Simulation summary

1. Co (cobalt metal) (space group Fm3̄m), substitutional Ti-Ti pair on Co sites, 108-site supercell, 4.98 Å apart, on lattice sites 4.97 Å apart, sharing 1 host neighbour, parallel moments: r²SCAN change in the relaxation volume on pairing -0.2 Å³, largest displacement of a host atom 0.06 Å, Bader charge of Ti 1.32 e, shortest Ti-Co distance 2.49 Å, displacement of Ti off the lattice site 0.01 Å
2. Ru (elemental ruthenium) (space group P6₃/mmc), pair of substitutional manganese (replacing ruthenium) and interstitial hydrogen atoms, 96-site supercell, 3.30 Å apart, sharing 3 host neighbours, H beside 6 Ru: r²SCAN change in the relaxation volume on pairing -0.1 Å³, largest displacement of a host atom 0.04 Å, Bader charge of Mn 0.69 e, shortest Mn-Ru distance 2.64 Å, displacement of Mn off the lattice site 0.01 Å, Bader charge of H -0.20 e
3. Mo (molybdenum) (space group Im3̄m), substitutional Mn-Mn pair on Mo sites, 108-site supercell, 4.48 Å apart, on lattice sites 4.46 Å apart, sharing 2 host neighbours, parallel moments: r²SCAN change in the relaxation volume on pairing 0.0 Å³, largest displacement of a host atom 0.05 Å, Bader charge of Mn 0.26 e, shortest Mn-Mo distance 2.74 Å, displacement of Mn off the lattice site 0.01 Å
4. RuAl (space group Pm-3m), Ti-Ti pair (Ti on Al's site), CsCl type structure, 108-site supercell, 3.06 Å apart, on lattice sites 2.98 Å apart, sharing 4 host neighbours: r²SCAN change in the relaxation volume on pairing 0.1 Å³, largest displacement of a host atom 0.03 Å, Bader charge of Ti 1.46 e, shortest Ti-Ru distance 2.59 Å, displacement of Ti off the lattice site 0.04 Å